dimerized Si(100)-(2×1) slab with one Si–OH and one Si–H bond per dimer (all Si–OH on the same side of the row), band of the Si-H stretch of SiH bonded to three Si (one mode per cell) at the reacting site after the step O-H* + HfCl4 → O-HfCl3* + HCl, cell area 1.2 nm²; rev-vdW-DF2 (remark: not checked against measurements; the product may have lower forms); infrared band strength per cell for out-of-plane polarisation 5.4 km/mol
α-cristobalite SiO2(101) surface with 4.9 single silanol groups per nm², band of the umbrella of CH3 bonded to Si (mixed with the rock of CH3 bonded to N; 2 modes per cell) at the reacting site after the step O-H* + SiMe2(NMe2)2 → O-SiMe2(NMe2)* + HNMe2, cell area 1.6 nm²; r2SCAN+rVV10 (remark: not checked against measurements; the product may have lower forms); infrared band strength per cell for out-of-plane polarisation 11 km/mol